Computed values

Co$_4$Ag$_5$Cu$_3$ [No. 156], iron on the copper site (site 3 of 3), Fe doping level: 16.7%; r2SCAN; density of states within about 0.4 eV of the Fermi level 0.569 states/eV per atom; spin polarisation near the Fermi level -53.60 %; net spin moment of the cell 18.5 μB; largest spin moment on one atom 3.067 μB
In$_3$Ga$_4$AlAs$_8$ [No. 8], neutral indium monovacancy (site 2 of 3), supercell of 32 atoms; r2SCAN; calculated widest gap near the Fermi level 0.406 eV; calculated gap between filled and empty levels 0.000 eV
Ca$_2$Pt$_3$CuGa$_4$ [No. 115], sodium on the calcium site, on 1 of 8 sublattice sites; PBEsol; density of states within about 0.4 eV of the Fermi level 0.457 states/eV per atom
ordered Mg$_{0.4}$Zn$_{0.6}$S [No. 119]; r2SCAN+D3(BJ); formation energy -1.29 eV/atom
Mg$_7$Pd$_2$Ag [No. 156]; PBEsol; bulk modulus 58 GPa
ScAu$_2$Zn [No. 225]; LDA+SOC; density of states within about 0.4 eV of the Fermi level 0.440 states/eV per atom
Ba$_2$SnBi$_2$ [No. 127], (100) face, t$_{film}$ = 16.8 Å; r2SCAN; work function 3.00 eV
BaIn4Ge2 [P42/mnm], Sn substituting for Ge, 1 in 8; LDA; density of states within about 0.4 eV of the Fermi level 0.465 states/eV per atom
InGa$_2$AlP$_4$ [No. 156], (11$\bar{2}$0) face, t$_{film}$ = 5.9 Å; HSE06; electron affinity 4.26 eV
alpha-K$_3$NiO$_2$, neutral potassium monovacancy (4-fold site), supercell of 24 atoms; vdW-DF-C09; net spin moment of the cell 5 μB; largest spin moment on one atom 0.889 μB
SnGeTe$_3$ [No. 162], free-standing 2D crystal, number of layers: 1; r2SCAN+rVV10; mean distance to the nearest neighbour 2.645 Å; height between the outermost atoms 3.997 Å; lattice constant a 7.120 Å
La2MoO6 [P21/c], neutral Mo-on-La antisite, 36-atom cell; PBEsol; net spin moment of the cell 3 μB
TiMo$_4$S$_8$Se$_2$, neutral sulfur monovacancy (site 2 of 8) in a sheet, supercell of 30 atoms; r2SCAN; calculated widest gap near the Fermi level 0.272 eV; calculated gap between filled and empty levels 0.169 eV
delafossite AgInO$_2$ [No. 166], lithium on the silver site, on 1 of 7 sublattice sites; WC (remark: doubtful: it includes the strain energy of another functional's geometry); substitution energy -2.44 eV
Cu$_2$CdGeSe$_4$ [No. 42]; AM05; volume 22.9 Å³/atom
Ba$_2$Au [No. 140], (100) face, t$_{film}$ = 11.8 Å; HSE06; calculated band gap 0.00 eV